Computed values

Calculations on Sr4N2HI in R-3m with HSE06 hybrid DFT yield an elastic tensor component C33 of 69.79 GPa, an elastic tensor component C44 of 23.44 GPa, a Poisson's ratio (Voigt–Reuss–Hill average) of 0.231, a longitudinal sound velocity vl (polycrystalline) of 4.266 km/s, a transverse sound velocity vt of the polycrystalline aggregate of 2.524 km/s and a Debye temperature (elastic) of 291.4 K. With HSE06 hybrid DFT, we obtain for La4SnSe2S in I4/mmm an elastic tensor component C33 of 170.9 GPa, an elastic tensor component C44 of 23.51 GPa, a highest zone-center phonon frequency of the computed cell of 230.6 1/cm, a mixing energy relative to La4SnSe3 and La4SnS3 in the I4/mmm structure of 0.712 meV/atom, a Poisson's ratio (Voigt–Reuss–Hill average) of 0.262 and a longitudinal sound velocity vl (polycrystalline) of 4.378 km/s. With GGA-PBEsol, we obtain for BaCdAgGe2 in I-4m2 an elastic tensor component C33 of 94.22 GPa, an elastic tensor component C44 of 46.34 GPa, a polarization-averaged intraband plasma energy of 4.388 eV, an intraband plasma frequency ωp (E ∥ ab) of 4.377 eV, a c-axis Drude plasma frequency of 4.409 eV and a direction-averaged ρλ of 20.20 10⁻¹⁶ Ω m². With GGA-PBEsol, we obtain for CaNiAgSi2 in I-4m2 an elastic tensor component C33 of 181.0 GPa, an elastic tensor component C44 of 55.81 GPa, a Poisson's ratio (Voigt–Reuss–Hill average) of 0.299, a longitudinal sound velocity vl (polycrystalline) of 5.693 km/s, a transverse sound velocity vt of the polycrystalline aggregate of 3.048 km/s and a Debye temperature (elastic) of 396.6 K. With GGA-PBEsol, we obtain for RbCd2BO3Cl2 in R32 an elastic tensor component C33 of 20.09 GPa, an elastic tensor component C44 of 4.40 GPa, a highest zone-center phonon frequency of the computed cell of 1232 1/cm, a Poisson's ratio (Voigt–Reuss–Hill average) of 0.336, a longitudinal sound velocity vl (polycrystalline) of 3.265 km/s and a transverse sound velocity vt of the polycrystalline aggregate of 1.623 km/s. With r2SCAN+D3(BJ), we obtain for NbTiS3Te in P3m1 an elastic tensor component C33 of 53.20 GPa, an elastic tensor component C44 of 10.26 GPa and a Poisson's ratio (Voigt–Reuss–Hill average) of 0.297. With GGA-PBEsol, we obtain for Sr4N2HBr in R-3m an elastic tensor component C33 of 73.44 GPa, an elastic tensor component C44 of 27.04 GPa, a Poisson's ratio (Voigt–Reuss–Hill average) of 0.231, a longitudinal sound velocity vl (polycrystalline) of 4.441 km/s, a transverse sound velocity vt of the polycrystalline aggregate of 2.627 km/s and a Debye temperature (elastic) of 311.8 K. Calculations on CsCuS in P6_3/mmc with GGA-PBEsol yield an elastic tensor component C33 of 74.69 GPa, an elastic tensor component C44 of 18.82 GPa, a Poisson's ratio (Voigt–Reuss–Hill average) of 0.258, a longitudinal sound velocity vl (polycrystalline) of 3.954 km/s, a transverse sound velocity vt of the polycrystalline aggregate of 2.258 km/s and a Debye temperature (elastic) of 257.6 K. With GGA-PBEsol, we obtain for MgNiP in P63/mmc an elastic tensor component C33 of 105.7 GPa, an elastic tensor component C44 of 21.98 GPa, a Poisson's ratio (Voigt–Reuss–Hill average) of 0.327, a longitudinal sound velocity vl (polycrystalline) of 6.105 km/s, a transverse sound velocity vt of the polycrystalline aggregate of 3.098 km/s and a Debye temperature (elastic) of 422.5 K. With GGA-PBEsol, we obtain for Cu2GaAlSe4 in I-42m an elastic tensor component C33 of 97.35 GPa, an elastic tensor component C44 of 40.19 GPa, a Poisson's ratio (Voigt–Reuss–Hill average) of 0.321, a longitudinal sound velocity vl (polycrystalline) of 4.616 km/s, a transverse sound velocity vt of the polycrystalline aggregate of 2.368 km/s and a Debye temperature (elastic) of 284.6 K. With GGA-PBEsol, we obtain for Mo2Cu3Ni in P-6m2 an elastic tensor component C33 of 338.9 GPa, an elastic tensor component C44 of 56.71 GPa, a Poisson's ratio (Voigt–Reuss–Hill average) of 0.396, a longitudinal sound velocity vl (polycrystalline) of 5.289 km/s, a transverse sound velocity vt of the polycrystalline aggregate of 2.198 km/s and a Debye temperature (elastic) of 316.8 K. Calculations on NaAsF6 in R-3 with GGA-PBEsol yield an elastic tensor component C33 of 21.74 GPa, an elastic tensor component C44 of 13.58 GPa, a Poisson's ratio (Voigt–Reuss–Hill average) of 0.118, a longitudinal sound velocity vl (polycrystalline) of 2.422 km/s, a transverse sound velocity vt of the polycrystalline aggregate of 1.594 km/s and a Debye temperature (elastic) of 211.2 K. With GGA-PBEsol, we obtain for Pd5InGe in P4/mmm an elastic tensor component C33 of 231.2 GPa, an elastic tensor component C44 of 70.93 GPa, a Poisson's ratio (Voigt–Reuss–Hill average) of 0.344, a longitudinal sound velocity vl (polycrystalline) of 4.804 km/s, a transverse sound velocity vt of the polycrystalline aggregate of 2.343 km/s and a Debye temperature (elastic) of 312.4 K. Calculations on ZrNiCuAl in P-3m1 with HSE06 hybrid DFT yield an elastic tensor component C33 of 236.9 GPa, an elastic tensor component C44 of 62.44 GPa, a Poisson's ratio (Voigt–Reuss–Hill average) of 0.287, a longitudinal sound velocity vl (polycrystalline) of 5.946 km/s, a transverse sound velocity vt of the polycrystalline aggregate of 3.248 km/s and a Debye temperature (elastic) of 437.8 K. With GGA-PBEsol, we obtain for In3Al3N2As4 in P3m1 an elastic tensor component C33 of 158.0 GPa, an elastic tensor component C44 of 29.00 GPa, a Poisson's ratio (Voigt–Reuss–Hill average) of 0.306, a Vickers hardness predicted by an empirical model of 5.310 GPa, a longitudinal sound velocity vl (polycrystalline) of 5.016 km/s and a transverse sound velocity vt of the polycrystalline aggregate of 2.654 km/s. With GGA-PBEsol, we obtain for Ta2ZrN3 in P6_3/mmc an elastic tensor component C33 of 716.3 GPa, an elastic tensor component C44 of 232.3 GPa, a Poisson's ratio (Voigt–Reuss–Hill average) of 0.211, a longitudinal sound velocity vl (polycrystalline) of 6.992 km/s, a transverse sound velocity vt of the polycrystalline aggregate of 4.230 km/s and a Debye temperature (elastic) of 624.3 K.